With RPA@r2SCAN, we obtain for TaNi2 [Cmmm] a formation enthalpy of -0.1 eV per atom.
Calculations on CrW3C2N2 [P3m1] with PBEsol (remark: without LO-TO splitting) yield a highest-frequency Γ mode without LO–TO splitting of 733 cm-1.